Simulation summary

Q: What does Stillinger-Weber (force field) give for Zn$_6$STe$_5$ in P3m1, #156 (under biaxial strain of +3% in the (10-10) plane, other dimensions fixed)?
A: The strain energy per atom is 20.44 meV per atom and the mean in-plane stress (negative in compression) is 3.890 GPa.

Q: What does BEEF-vdW give for Cs$_2$YScSe$_4$ in P-3m1, #164 (under biaxial strain of +3.6% in the (11-20) plane, other dimensions fixed)?
A: The strain energy per atom is 19.51 meV per atom and the mean in-plane stress (negative in compression) is 2.548 GPa.

Task: estimate the PET-OMat-S (machine-learned potential) result for ordered Sr$_{0.5}$Ca$_{0.5}$Te$_2$ in P4/nbm, #125 (+1.6% uniaxial deformation along [110], cell otherwise fixed).
Answer: strain energy per atom 2.274 meV per atom and uniaxial stress (tension positive) 1.325 GPa

Q: What does SevenNet-0 (machine-learned potential) give for Ga2CrTeO8 in No. 65 (-2.4% biaxial strain parallel to (001))?
A: The strain energy per atom is 10.54 meV per atom and the mean in-plane stress (negative in compression) is -6.767 GPa.

Task: estimate the PBEsol result for BiO2 in C2/c (-3% biaxial strain in the (100) plane) (remark: doubtful: two programs disagree under PBEsol).
Answer: strain energy per atom 14.74 meV per atom

Q: What does CHGNet 0.3.0 (machine-learned potential) give for ordered Al$_{0.5}$In$_{0.5}$Bi$_2$Se$_4$ in P2/m, #10 (+2% uniaxial deformation along [100], cell otherwise fixed)?
A: The strain energy per atom is 2.315 meV per atom and the uniaxial stress (tension positive) is 1.229 GPa.

Task: estimate the PBEsol result for HfZrV6Ge4 in Amm2 (+2.4% biaxial strain in the (001) plane).
Answer: strain energy per atom 15.48 meV per atom and mean in-plane stress (negative in compression) 6.598 GPa

Q: What does r2SCAN give for RuIr$_3$O$_8$ in Immm, #71 (-3% equibiaxial strain in (100)) (remark: doubtful)?
A: The strain energy per atom is 31.66 meV per atom.

Task: estimate the r2SCAN result for ZrTi2VC4 in C2/m (-2.4% biaxial strain in the (001) plane).
Answer: strain energy per atom 23.26 meV per atom and mean in-plane stress (negative in compression) -15.02 GPa

Task: estimate the optB88-vdW result for LaAuO$_2$ in Pnnm, #58 (+0.5% equibiaxial strain in (010)).
Answer: strain energy per atom 0.464 meV per atom and mean in-plane stress (negative in compression) 0.859 GPa

Task: estimate the PET-OMat-S (machine-learned potential) result for HfVO$_4$ in C2/m, #12 (+2.4% equibiaxial strain in (001)).
Answer: strain energy per atom 13.07 meV per atom and mean in-plane stress (negative in compression) 6.203 GPa

Task: estimate the rigid-ion Morse (force field) result for phenacite-type zinc orthogermanate (-2% uniaxial strain parallel to [0001]).
Answer: strain energy per atom 2.567 meV per atom and uniaxial stress (tension positive) -3.131 GPa

Q: What does PBEsol give for Ti$_3$MoAl$_2$ in P-3m1, #164 (+1.5% uniaxial strain parallel to [0001])?
A: The strain energy per atom is 2.644 meV per atom and the uniaxial stress (tension positive) is 3.541 GPa.

Task: estimate the PET-OMat-S (machine-learned potential) result for wolframite InTaO4 in P2/c (+0.5% biaxial strain in the (001) plane).
Answer: strain energy per atom 0.513 meV per atom and mean in-plane stress (negative in compression) 1.304 GPa

Q: What does PET-OMat-S (machine-learned potential) give for triiron boride in I-42m, #121 (+1.5% equibiaxial strain in (001))?
A: The strain energy per atom is 4.452 meV per atom and the mean in-plane stress (negative in compression) is 4.857 GPa.

Q: What does SevenNet-0 (machine-learned potential) give for tristrontium aluminate in I4/mmm, #139 (under biaxial strain of +2.4% in the (100) plane, other dimensions fixed)?
A: The strain energy per atom is 11.74 meV per atom and the mean in-plane stress (negative in compression) is 5.624 GPa.